Computed values

## Ca2Bi2Se5 [P-3m1], Bi on Se's site, site 2d at 1/3 2/3 0.41, in the growth that favours it most
r2SCAN+rVV10 with HSE06 band edges results
remark: further charges may be stable
formation energy with Fermi level in mid gap: 0.66 eV